First-principles data

| formula | space group | system | method | remark | result |
|---|---|---|---|---|---|
| α-quartz germanium dioxide | - | H_i migration, path: the lowest for long-range travel, charge +1 | hybrid DFT (HSE06) | not checked against measurements | Em 0.36 eV |
| TiTaN2 | No. 141 | Ru diffusion by exchange with a vacancy, ordered compound, not a random alloy, X_N–V_N pair (X = migrating atom) | PBEsol on r²SCAN geometries | not checked against measurements; activation energies built on it missed their lab check | activation energy for migration in three dimensions 2.29 eV; highest transition-state energy among the impurity hops, referenced to the ground-state impurity–vacancy complex 2.29 eV |
| RuAl (ruthenium aluminide) | No. 221 | Pt diffusion by exchange with a vacancy, substitutional on the Ru site, paired with V_Ru | RPBE on r²SCAN geometries | not checked against measurements; activation energies built on it missed their lab check | activation energy for migration in three dimensions 2.21 eV; highest transition-state energy among the impurity hops, referenced to the ground-state impurity–vacancy complex 2.18 eV |
| TaSi2 (tantalum disilicide) | No. 180 | Ru diffusion by exchange with a vacancy, substitutional on the Ta site, paired with V_Ta | PBEsol on r²SCAN geometries | not checked against measurements; an upper bound; activation energies built on it missed their lab check | migration energy along [001] 5.83 eV; upper bound on the migration barrier for three-dimensional diffusion 6.03 eV; highest transition-state energy among the impurity hops, referenced to the ground-state impurity–vacancy complex 4.28 eV |
| Y adatom on CrB-structured YSi(001) with mixed Si–Y termination | - | unreconstructed | DFT-PBEsol | the same calculation in r2SCAN missed its lab check on pure metals' adatoms; this ideal face wouldn't be stable in equilibrium | migration barrier along [100] 1.66 eV; sum of formation and migration energies for diffusion along [100], stoichiometric composition at 300 °C 3.20 eV; hopping barrier across [100] 1.79 eV; effective diffusion barrier across [100], formation energy plus migration barrier, stoichiometric crystal at 300 °C 3.33 eV |
| RhSi | Pnma | Si on Rh's site paired with one Rh vacancy | DFT-PBEsol | the same calculation in r2SCAN missed its lab check on diffusion in compounds; a lower path may exist | activation energy for migration along [001] 2.84 eV; defect formation energy plus migration barrier along the c axis, stoichiometric crystal at 300 °C 7.58 eV; diffusion barrier along [001] with the lowest metastable state along the pathway as the energy zero 2.72 eV |
| CuAl2 (copper dialuminide) | No. 140 | Rh diffusion by exchange with a vacancy, substitutional on the Al site, paired with V_Al | RPBE on r²SCAN geometries | not checked against measurements; activation energies built on it missed their lab check | activation energy for migration in three dimensions 0.78 eV; highest transition-state energy among the impurity hops, referenced to the ground-state impurity–vacancy complex 0.78 eV |
| MnP-type nickel monosilicide | No. 62 | Ru–vacancy pair moving on the Ni sublattice, path: the lowest for long-range travel along one line | RPBE | not checked against measurements | Em 2.72 eV |
| diffusion of the Ti vacancy along the metastable form of the coincidence interface of C54 TiSi2(001) with N-terminated wurtzite AlN(000-1) | - | matched at 4:9 surface cells, rotated by 0.1°, AlN strained by 2.5% and 1.9%, with a the shortest axis and c the longest | RPBE | the same calculation in r2SCAN missed its lab check; an idealized interface; the clean interface may be only metastable | migration barrier along [110] 2.25 eV; in-plane migration barrier perpendicular to [110] 2.25 eV; minimum migration barrier over directions, relative to the bulk value -1.32 eV; migration barrier in the easiest direction minus the bulk's, plus the segregation energy -3.60 eV |
| HfO2 (hafnium oxide) | No. 29 | Ru_i migration, path: the lowest for long-range travel along one line, charge +1 | DFT-PBEsol | not checked against measurements | Em 2.57 eV |
| Ti5Si3 (pentatitanium trisilicide) | No. 193 | Pt_i migration | PBEsol on r²SCAN geometries | not checked against measurements | migration energy along [001] 0.46 eV; activation energy for migration in three dimensions 2.93 eV; highest saddle-point energy along the Pt diffusion path relative to bulk Pt 0.70 eV |
| diffusion of the pair of substitutional As and a vacancy on Si sites along the Σ5 (210)[001] symmetric tilt grain boundary in diamond-cubic Si | - | charge 0 | DFT (r2SCAN) | not checked against measurements | migration barrier along [001] 1.97 eV; migration barrier along [1-20] 1.97 eV; minimum migration barrier over directions, relative to the bulk value 0.83 eV; migration barrier in the easiest direction minus the bulk's, plus the segregation energy -0.36 eV |
| diffusion of the interstitial H along the Σ5 (310)[001] symmetric tilt grain boundary in rock-salt TiN | - | - | DFT (r2SCAN) | not checked against measurements | migration barrier along [001] 1.34 eV; migration barrier along [1-30] 1.72 eV; minimum migration barrier over directions, relative to the bulk value 1.05 eV; migration barrier in the easiest direction minus the bulk's, plus the segregation energy -1.51 eV |
| Mo5Si3 (pentamolybdenum trisilicide) | No. 140 | Si on Mo's site paired with one Mo vacancy | DFT (r2SCAN) | this method missed its lab check on diffusion in compounds; a lower path may exist | basal-plane migration energy 4.15 eV; sum of defect formation energy and basal-plane migration barrier, stoichiometric crystal at 300 °C 7.18 eV; diffusion barrier within the basal plane with the lowest metastable state along the pathway as the energy zero 3.87 eV |
| AuAl | No. 11 | Al monovacancy (VAl), angle between the a and c axes of 92° | DFT (r2SCAN) | this method missed its lab check on diffusion in compounds | activation energy for migration along [010] 0.69 eV; activation energy for diffusion along b (formation + migration), stoichiometric crystal at 300 °C 1.48 eV; migration barrier along the b axis relative to the lowest metastable state on the path 0.51 eV |
| Ni adatom on Ni/Si-terminated δ-Ni2Si(001) | - | lowest-energy termination, no surface reconstruction | RPBE | the same calculation in r2SCAN missed its lab check on pure metals' adatoms; this ideal face wouldn't be stable in equilibrium | migration barrier along [010] 0.47 eV; hopping barrier across [010] 1.01 eV |
| InGaZnO4 (IGZO) | No. 10 | N_i migration, with its cations ordered, path: the lowest for long-range travel along one line, charge -1 | DFT-PBEsol | not checked against measurements | Em 1.20 eV |
| Nb (niobium) | No. 229 | Ru diffusion by exchange with a vacancy, substitutional on the Nb site, paired with V_Nb | optB86b-vdW on r²SCAN geometries | not checked against measurements | activation energy for migration in three dimensions 1.68 eV; highest transition-state energy among the impurity hops, referenced to the ground-state impurity–vacancy complex 1.68 eV; solute–vacancy binding energy (positive = attractive) 0.21 eV |
| Zr | P63/mmc | Ta migration by the vacancy mechanism, on Zr's site, paired with a vacancy of Zr | DFT (r2SCAN) | not checked against measurements | migration energy in the (001) plane 1.00 eV; upper bound on the migration barrier for three-dimensional diffusion 1.20 eV; highest transition-state energy among the impurity hops, referenced to the ground-state impurity–vacancy complex 1.00 eV; solute–vacancy binding energy (positive = attractive) 0.09 eV |
| Si vacancy on Si-terminated fluorite NiSi2(311) | - | lowest-energy termination, no surface reconstruction | DFT-PBEsol | the same calculation in r2SCAN missed its lab check on pure metals' adatoms; a lower form of the defect may exist; this ideal face wouldn't be stable in equilibrium | migration barrier along [0-11] 0.75 eV; hopping barrier across [0-11] 1.21 eV |
| Mo2N | I41/amd | Au migration by the interstitial mechanism | RPBE on r²SCAN geometries | not checked against measurements; the host's order may not be its lowest; the perfect host can distort, which makes this less sure; the ideal crystal is unstable in this method; a lower, rearranged form of the interstitial may be missing; the whole cell distorts, so it may depend on the cell's size | migration energy in the (001) plane 1.90 eV; activation energy for migration in three dimensions 2.01 eV; highest saddle-point energy along the Au diffusion path relative to bulk Au 7.23 eV |
| Pt (platinum) | - | W–vacancy pair moving on the Pt sublattice, path: the lowest for long-range travel | DFT-PBEsol | - | Em 3.02 eV |
| hcp titanium | - | W–vacancy pair moving on the Ti sublattice, path: the lowest for long-range travel within one plane | DFT-PBEsol | - | Em 0.51 eV |
| diffusion of the Si vacancy along the Σ11 (113)[1-10] symmetric tilt grain boundary in fluorite CoSi2 | - | - | RPBE | not checked against measurements | migration barrier along [1-10] 1.29 eV; migration barrier along [33-2] 1.83 eV; minimum migration barrier over directions, relative to the bulk value -0.35 eV; migration barrier in the easiest direction minus the bulk's, plus the segregation energy -1.76 eV |